Calculated properties

Cu4In3Sn3Sb2 (space group Cm); DFT-r2SCAN; density of states within about 0.4 eV of the Fermi energy 0.349 states/eV per atom
ZrCuSiAs (space group P4/nmm); DFT-r2SCAN; density of states within about 0.4 eV of the Fermi energy 0.190 states/eV per atom
Pt3SeTe5 (space group P31m); DFT-PBEsol; density of states within about 0.4 eV of the Fermi energy 0.385 states/eV per atom
Rh3Ni3Cu2Al8 (space group P4/mmm), Cu_Rh⁰ defect (site 1 of 3), 32 atoms per supercell; DFT-r2SCAN; density of states within about 0.4 eV of the Fermi energy 0.332 states/eV per atom
1T-VS2, Te_V defect, 1 out of 9; HSE06+D3(BJ); density of states within about 0.4 eV of the Fermi energy 0.129 states/eV per atom; spin polarisation near the Fermi level 55.98 %; net spin magnetic moment per cell 8.044 μ_B; largest local magnetic moment (spin contribution) 1.841 μ_B
BaPdAgSb2 (space group Cmme); mBEEF; density of states within about 0.4 eV of the Fermi energy 0.367 states/eV per atom
Nb2Te (space group C2/m), S_Te defect (site 2 of 2), 1 out of 12; r2SCAN+SOC; density of states within about 0.4 eV of the Fermi energy 0.576 states/eV per atom
NbSn (space group Cmcm); MS-B86bl; density of states within about 0.4 eV of the Fermi energy 0.556 states/eV per atom
YTi2Rh2 (space group I4/mmm); mBEEF; density of states within about 0.4 eV of the Fermi energy 0.872 states/eV per atom
HfCo2 (space group Fd-3m), V_Co⁰ defect, 24 atoms per supercell; optB88-vdW; density of states within about 0.4 eV of the Fermi energy 1.322 states/eV per atom; spin polarisation near the Fermi level -11.50 %; net spin magnetic moment per cell 3.569 μ_B; largest local magnetic moment (spin contribution) 0.303 μ_B
Sc2Ir (space group Fd-3m), Ru_Ir defect, 1 out of 8; sX-LDA; density of states within about 0.4 eV of the Fermi energy 0.684 states/eV per atom
Sr2Pd3P3 (space group Immm); optPBE-vdW; density of states within about 0.4 eV of the Fermi energy 0.383 states/eV per atom
VMn2Al5 (space group I4/mmm), neutral V vacancy, 32-atom cell; DFT-r2SCAN (remark: doubtful); density of states within about 0.4 eV of the Fermi energy 0.393 states/eV per atom; spin polarisation near the Fermi level -16.14 %; net spin magnetic moment per cell 20.67 μ_B; largest local magnetic moment (spin contribution) 2.936 μ_B
ZnB2CrO6 (space group R-3), Zn_Cr⁰ defect, 40 atoms per supercell; DFT-r2SCAN; density of states within about 0.4 eV of the Fermi energy 0.241 states/eV per atom; spin polarisation near the Fermi level 82.73 %; net spin magnetic moment per cell 4 μ_B; largest local magnetic moment (spin contribution) 1.714 μ_B
Ti2VSi6 (space group C222), neutral vanadium-on-Si antisite defect (next to 5 Si, 2 Ti and 3 V), 36 atoms per supercell; DFT-HSE06; density of states within about 0.4 eV of the Fermi energy 0.299 states/eV per atom
Y2CrAgC (space group P4/mmm), Zr substituting for Y, 1 in 12; DFT-r2SCAN; density of states within about 0.4 eV of the Fermi energy 0.402 states/eV per atom; spin polarisation near the Fermi level -4.50 %; net spin magnetic moment per cell 15.33 μ_B; largest local magnetic moment (spin contribution) 2.514 μ_B
Hf2Ge (space group I4/mcm); DFT (LDA); density of states within about 0.4 eV of the Fermi energy 0.452 states/eV per atom
Pt4Cu3Al (space group C2/m); r2SCAN+rVV10; density of states within about 0.4 eV of the Fermi energy 0.412 states/eV per atom
UCu5 (space group F-43m); DFT-HSE06; density of states within about 0.4 eV of the Fermi energy 0.741 states/eV per atom
NbMoSi (space group P-62m), Mn_Mo defect, 16.7% Mn doping; rMGGAC; density of states within about 0.4 eV of the Fermi energy 0.379 states/eV per atom
SnReS3Se (space group C2/m); r2SCAN+D3(BJ); density of states within about 0.4 eV of the Fermi energy 0.211 states/eV per atom
CaYRhPd (space group F-43m), V_Pd⁰ defect, 32 atoms per supercell; vdW-DF2; density of states within about 0.4 eV of the Fermi energy 0.462 states/eV per atom
CaYPd8B2 (space group P-31m), Y_Pd⁰ defect (13-fold site), 36 atoms per supercell; DFT-PBEsol; density of states within about 0.4 eV of the Fermi energy 0.364 states/eV per atom
ZrTi3Se8 (space group P2/m); MS1; density of states within about 0.4 eV of the Fermi energy 0.217 states/eV per atom
YSc4 (space group I4/mmm); HISS; density of states within about 0.4 eV of the Fermi energy 1.378 states/eV per atom
Sc3ZrGa12 (space group P4/mmm); DFT-HSE06; density of states within about 0.4 eV of the Fermi energy 0.309 states/eV per atom
Ba2CuO3 (space group Immm), P_Cu defect, 11.1% P doping; DFT-PBEsol; density of states within about 0.4 eV of the Fermi energy 0.166 states/eV per atom
SrPdIn3Ga (space group Cm); DFT-PBEsol; density of states within about 0.4 eV of the Fermi energy 0.379 states/eV per atom; G_VRH 27.42 GPa; Young's modulus (Voigt–Reuss–Hill average) 71.35 GPa; highest Γ-point phonon frequency of the simulation cell 198.5 cm-1; energy of mixing ΔE_mix (reference states: SrPdIn4 and SrPdGa4, both in space group Cmcm) 6.752 meV atom⁻¹; Poisson's ratio (Hill) 0.301
MoSi2-type Ti2Pd, Ta_Ti defect, 1 out of 18; DFT-r2SCAN; density of states within about 0.4 eV of the Fermi energy 0.704 states/eV per atom
La2PtPdP2 (space group P-6m2), neutral La vacancy, 24-atom cell; HISS; density of states within about 0.4 eV of the Fermi energy 0.218 states/eV per atom
HfNi2Cu (space group I4/mmm); OFR2; density of states within about 0.4 eV of the Fermi energy 0.408 states/eV per atom
GeSi15 (space group R3); DFT-PBEsol (remark: doubtful); density of states within about 0.4 eV of the Fermi energy 0.172 states/eV per atom